Compound	Case	Method	Remark	Result
porous organosilicate glass (SiCOH) with two methyl groups to three Si (modelled as Si27C18O45H54)	reaction Si-O + HCl → Si-Cl + H-O of one molecule with one Si-O bond, at one 1.64 Å bond picked for a low transition state, with the attacked Si bonded to 3 O and 1 C, and the leaving O to 2 Si at an angle of 133° to the bond, with the molecule beside it, before it reacts	r2SCAN+rVV10	the glass is a bond-switching model	distance between the attacked Si and the leaving O 1.65 Å; distance between the attacked Si and the Cl of the molecule 4.18 Å; internuclear distance r from the transferred H to the Cl of the attacking molecule 1.30 Å; distance between the leaving O and the transferred H 1.87 Å
a-SiO2 with a low mass density	reaction Si-O + H2O → Si-OH + H-O of one molecule with one Si-O bond, at one 1.61 Å bond picked as typical, with the attacked Si bonded to 4 O, and the leaving O to 2 Si at an angle of 146° to the bond, with the molecule beside it, before it reacts	r2SCAN+rVV10	the glass is a bond-switching model	distance between the attacked Si and the leaving O 1.61 Å; distance between the attacked Si and the O of the molecule 3.77 Å; internuclear distance r from the transferred H to the O of the attacking molecule 0.97 Å; distance between the leaving O and the transferred H 5.28 Å